| Compound | Space group | Case | Method | Remark | Lowest phonon frequency at 35% shear strain (small-supercell wavevectors, translational modes excluded, negative if imaginary) [THz] |
|---|---|---|---|---|---|
| IrO2 | P42/mnm | rutile-type structure, in shear on (001) along [010], other stresses relaxed | DFT (r2SCAN) | run without spin, though a magnetic state lies lower at the highest stress | 2.08 |